## (1̄11)-oriented monoclinic HfO₂ after surface hydroxylation (2.3 × 10¹⁴ terminal and 2.3 × 10¹⁴ bridging OH groups/cm²), O atom (in C6H17HfN2O; bonded to H and Hf, and to Hf of the surface) of the adsorbed product of the step O-Hf(NEtMe)3* + H2O → O-Hf(NEtMe)2(OH)* + HNEtMe (earlier: Hf(NEtMe)4 binds at O-H and loses NEtMe as HNEtMe), at a coverage of 0.76/nm²
HSE06 ΔSCF on r2SCAN+rVV10 geometries results
remark: its lab check passed, but had no case like this; the product may have lower forms
BE(O 1s) relative to E_vac of the surface prior to adsorption (single-line experimental calibration): 537.33 eV
binding energy offset of the oxygen 1s photoemission peak from the substrate's own peak: 2.13 eV

## Pt (Fm3̄m), free-standing wire, 0.44 nm across and running along [100],, 4-atom repeat unit
RPBE on rescaled PBEsol geometries results
remark: not checked against measurements
per-atom excess energy E_exc vs. bulk (0 K): 1.691 eV per atom
(E − E_bulk)/A at 0 K (A the nominal surface area): 1.92 J/m^2

## Cl_i in low-density a-InGaZnO₄ (ρ = 5.53 g/cm³), Fermi energy at EC, chemical potential set by ½Cl₂
HSE06 (relaxed in HSE06) results
remark: a learned potential made the glass; not checked against measurements
σ of the defect formation energy E^f over all sampled sites for q = -1: 0.34 eV

## SrTiO₃ perovskite, (110) film clamped to the lattice of CaRuO3, space group Imm2, pseudocubic axes a ≤ b, single domain at 0 K and fixed strain
r2SCAN+rVV10 with PBEsol's Born charges and ε∞ results
remark: this method missed its lab check; a very soft mode makes the permittivity uncertain normal to the film; functionals disagree over twofold along one direction; functionals disagree on whether it's polar; the cell is polar, so this may be a frozen ferroelectric's response; omits the quantum motion that keeps real SrTiO3 non-polar
minimum eigenvalue of the total (electronic + ionic) dielectric tensor: 112
middle eigenvalue of the static dielectric tensor: 450
max. principal static k-value: 1220

## organosilicate glass (SiCOH) with CH3/Si = 1 (Si₂₂C₂₂O₃₃H₆₆ model), one CO molecule, at the minimum-energy site of one simulation cell, centre 2.43 Å from the closest atom of the guest-free glass, closest contact O···H = 2.67 Å
r2SCAN+rVV10 results
remark: not checked against measurements; the glass is a bond-switching model
ΔE_sol (free gas → dissolved state, negative if exothermic): -0.25 eV
zero-point energy correction to the solution energy: 0.03 eV

## amorphous SiO2 with 4.1 OH per nm², reaction O-H* + O-HfBr3* → (O)2HfBr2* + HBr (later ligand exchange; following O-H* + HfBr4 → O-HfBr3* + HBr; the grafted Hf is bonded to one O and one OH of the surface), 1.45 nm² cell
transition-state theory on r2SCAN+rVV10 results
remark: this method missed its lab check on barriers; one patch of a glass that a learned potential made; the products lie above the transition state
log₁₀ of the first-order rate constant for barrier crossing at 100 °C, in s⁻¹: 6.1
log₁₀ of the first-order rate constant for barrier crossing at 200 °C, in s⁻¹: 7.6
log₁₀ of the first-order rate constant for barrier crossing at 300 °C, in s⁻¹: 8.5
log₁₀ of the first-order rate constant for barrier crossing at 400 °C, in s⁻¹: 9.2

## the reaction CH2C(O)CHCC* → CCCHCO* + CH2* on Ru(10-11)
optB88-vdW//rev-vdW-DF2 results
remark: the same calculation in rev-vdW-DF2 missed its lab check
activation energy from the adsorbed reactant: 1.07 eV

## gaseous TiCpH⁻, quartet, anion of: (cyclopentadienyl)hydridotitanium
ωB97X-D3(BJ) results
remark: a ground state's spin is unsure; more diffuse functions might bind the anion more
zero point energy (ZPE): 2.340 eV

## O₃ on CH₂CHCH₂-precovered Rh(111) (2.0 CH₂CHCH₂/nm²), surface cell area 1.01 nm²
optB88-vdW//rev-vdW-DF2 results
remark: the same calculation in rev-vdW-DF2 missed its lab check on clean surfaces; a stray imaginary mode, so a lower structure may lie near; an adsorbed state may be short-lived; it may split as it lands
Ead (negative = bound): -2.99 eV

## reaction Ti(N(CH3)2)3(Cp)* → Ti(N(CH3)2)3* + (Cp)* on Al-terminated Al3Ti(110)
r2SCAN+rVV10//rev-vdW-DF2 results
remark: this method puts whole depositions too far uphill
reaction energy for separately adsorbed reactants and products: -0.93 eV

## the reaction Si2H6* → 2 SiH3* on Si-terminated ZrSi2(021) (axes c < a < b)
harmonic transition-state theory on RPBE//rev-vdW-DF2 results
remark: a pose with a barely broken bond is lower; DFT didn't follow the whole path; the reactant is unbound in this method, so this means little
log10(k1/s⁻¹), forward step, T = 200 °C: 12.5
log10(k1/s⁻¹), forward step, T = 300 °C: 12.5
log10(k1/s⁻¹), forward step, T = 400 °C: 12.5

## bare Si(100) slab with p(2×2) dimer buckling, C atom (bonded to 2 H, C and S) of intact adsorbed BuSH, at a coverage of 0.85/nm²
PBEsol ΔSCF on r2SCAN+rVV10 geometries results
remark: its lab check passed, but had no case like this; less sure, as electrons probably drifted into a level that the hole pulls down
BE(C 1s) relative to E_vac of the surface prior to adsorption (single-line experimental calibration): 290.49 eV

## Σ3 (11-1)/(-1-15)[1-10] asymmetric tilt grain boundary in L12 Al3Sc
LAK + Landauer transport results
remark: the same calculation in r2SCAN missed its lab check on pure metals' clean boundaries
specific resistance (resistance × area): 2.18 fΩ m²
mean electron reflection probability for incidence from the (111̄) grain: 53.6 %
mean electron reflection probability for incidence from the (1̄1̄5) grain: 56.3 %
Landauer conductance per unit area: 0.2523 ×10¹⁵ S/m²

## reaction MoO2(acac)2* + O* → MoO2(acac)* + CH3C(O)2CHC(CH3)O* on Mo(111), acac: acetylacetonate
optB88-vdW//rev-vdW-DF2 results
remark: the same calculation in rev-vdW-DF2 missed its lab check; the saddle is only one stage's, and another may be higher; the barrier may be too low, as DFT didn't follow the whole path; DFT didn't follow the whole path
reaction barrier referenced to the separately adsorbed reactants: 1.17 eV

## the reaction 3 CoSi2(s) + [CoCl2]2(g) → 5 CoSi(s) + SiCl4(g)
rev-vdW-DF2 results
remark: this method missed its lab check, putting depositions too far uphill
reaction energy without zero-point or thermal corrections: -6.18 eV
reaction free energy ΔG(T = 200 °C, pi = 1 bar for each gas): -5.70 eV
reaction free energy ΔG(T = 300 °C, pi = 1 bar for each gas): -5.60 eV
reaction free energy ΔG(T = 400 °C, pi = 1 bar for each gas): -5.50 eV

## CH3C(C)O adsorbed on Ir(111)
rev-vdW-DF2 results
smallest bond length between C of the adsorbate and Ir of the surface: 2.02 Å
longest intra-adsorbate C-C bond length: 1.51 Å
C–H bond length in the adsorbate: 1.10 Å
C–O bond length in the adsorbate: 1.22 Å

## the aqueous cleavage of the Si-O bond of Si(OH)2(O⁻)-OSiH3 (a cluster model of SiO2 in an alkali) by water (helped by H3PO4), 3 further explicit waters, etchant at 1 mol/L, associative path
PBE0-D3(BJ)/SMD//B3LYP-D4 results
remark: this method missed its lab check
Gibbs free energy of the reactant complex relative to the separated reactants at 25 °C: -61.9 kJ mol⁻¹
G(TS1) − G(separated reactants) for Si–O formation at 25 °C: -7.5 kJ mol⁻¹
ΔG(INT1, adduct) at 25 °C relative to separated reactants: -15.4 kJ mol⁻¹
free energy of intermediate 2 (an adduct) with respect to the isolated reactants at 25 °C: -8.0 kJ mol⁻¹
Int3 adduct free energy vs. free reactants (25 °C): -0.5 kJ mol⁻¹
free energy of the Si–O bond-breaking transition state TS4 relative to the isolated reactants at 25 °C: 3.7 kJ mol⁻¹

## bare Cu(111), tricarbonyl(2,3-dimethylbutadiene)ruthenium adsorbed on a full inhibitor layer of butanethiol (bound by BuSH → C4H9S* + ½ H2; 6.1 per nm²), 1.48 nm² cell, gas at 10 Pa
transition-state theory on optB88-vdW//r2SCAN+rVV10 results
remark: not checked against measurements; with estimated vibrations
log10 of the equilibrium fractional coverage of the molecular (non-dissociated) precursor state at 250 °C, ignoring its reactions: -9.8

## gas-phase dissociative electron attachment e⁻ + InMe(iBu) → In(iBu) + CH3⁻
PBE0-D3(BJ)//ωB97X-D3(BJ) results
remark: not checked against measurements
thermodynamic threshold energy at 0 K: 1.24 eV

## post-reactive complex for MoF₅ + AlH₃ → MoHF₄ + AlH₂F (ligand exchange, gas phase), doublet state
PW6B95-D3(BJ)//ωB97X-D3(BJ) results
remark: not checked against measurements
298 K enthalpy referenced to the isolated reactants: -267.1 kJ mol⁻¹

## Ti(NMe2)4 adsorbed on β-Si3N4(0001) with 6.0 NH2 and 6.0 NH per nm², 0.67 intact molecules per nm²
r2SCAN+rVV10 results
surface distortion energy: 0.02 eV
distortion energy of the adsorbate, E_dist,ads: 0.10 eV
interaction energy between the distorted adsorbate and distorted surface: -1.00 eV
nonlocal correlation contribution to the adsorption energy (dispersion): -0.58 eV

## gas-phase dissociative ionization e⁻ + GaH3(thf) → GaH2(thf)⁺ + H + 2 e⁻, thf: tetrahydrofuran
ωB97M-V//ωB97X-D3(BJ) results
remark: not checked against measurements
thermodynamic threshold energy at 0 K: 8.72 eV

## gaseous B(SH)2, name: bis(sulfanyl)boron
ωB97M-V//ωB97X-D3(BJ) results
energy of the relaxed cation relative to the cation at the neutral geometry: -1.14 eV
anion relaxation energy (E_relaxed − E_neutral geometry): -0.52 eV

## polar orthorhombic (Pca21) HfO2 with Gd on 6.25% of the cation sites and compensating vacancies on 1.56% of the O sites, (111) film at +3% biaxial strain, one quasi-random Hf30Gd2O63 cell, single domain, axis 1 the long one and 3 along the polarization as counted from fluorite
LDA results
remark: not checked against measurements; functionals disagree widely
piezoelectric stress coefficient e33: -1.80 C/m²

## monoclinic As₂Se₃ (P2₁/c), Sn substitutional on As (SnAs), 4e Wyckoff site, 3 Se neighbours, mean distance 2.42 Å
DD-RSH-CAM results
nearest-neighbor Sn-Se distance (charge state +1): 2.54 Å
Δr(Sn) from the lattice site, q = +1: 0.42 Å
nearest-neighbor Sn-Se distance (charge state 0): 2.61 Å
Δr(Sn) from the lattice site, q = 0: 0.12 Å
nearest-neighbor Sn-Se distance (charge state -1): 2.68 Å
Δr(Sn) from the lattice site, q = -1: 0.35 Å

## the gas-phase dissociative ionization e⁻ + CuCp(CNMe) → CuCp⁺ + CNMe + 2 e⁻, CNMe: methyl isocyanide
ωB97M-V//ωB97X-D3(BJ) results
remark: not checked against measurements
thermodynamic threshold energy at 0 K: 9.52 eV

## gas-phase dissociation HfCl3(NEt2)⁺ → HfCl3⁺ + NEt2
ωB97M-V//ωB97X-D3(BJ) results
remark: not checked against measurements
reaction energy for dissociation at 0 K: 3.68 eV

## Cl segregated to the coincidence interface between Mo(110) and Si-terminated 3C-SiC(111), substituting on the most open Mo site, one solute atom per 0.84 nm², matched at 6:5 surface cells, rotated by 19.5°, SiC strained by 2.3% and 0.2%
r2SCAN results
remark: not checked against measurements; an idealized interface, with no sites tried inside the SiC
E_seg relative to a substitutional site in bulk Mo (negative if bound): -2.11 eV

## bare W(110), reaction MoF6 → MoF6* (between the inhibitors) at a full inhibitor layer of pyridine (bound by pyridine → C5H4N* + ½ H2; 4.7 per nm²), less one molecule per cell,, 1.48 nm² cell
optB88-vdW//r2SCAN+rVV10 results
remark: not checked against measurements; other bonds change too; the inhibitors move aside, over an unknown barrier
reaction energy to the adsorbed products, relative to the separated reactants: -2.69 eV

## bare TiN(100), B atom (bonded to 3 Cl, and to N of the surface) of intact adsorbed BCl3, coverage 0.86 per nm²
r2SCAN+rVV10 results
B-Cl bond length (min): 1.91 Å
longest B-Cl bond distance: 1.99 Å
adsorbate–surface B–N bond length: 1.47 Å
height above the topmost non-hydrogen atom of the adsorbate-free surface: 1.7 Å

## V_O in a-In-Ga-Zn-O (In:Ga:Zn = 4:2:3), 168-atom supercell, sample 5, EF at the CBM, referenced to ½O₂
HSE06 (relaxed in HSE06) results
remark: a learned potential made the glass; not checked against measurements
E_form (q = +2, most stable site): 1.96 eV
E_form (q = 0, most stable site): 2.46 eV

## indium zinc oxide (amorphous, 5 In per 1 Zn), O atom (bonded to 3 In and 1 Zn at 2.03 to 2.21 Å), defect-free quenched configuration #1
r2SCAN results
remark: such values missed their lab check; a learned potential made the glass; the sign means little, as η is near 1
¹⁷O QCC (C_Q): 2.04 MHz
quadrupolar asymmetry: 0.91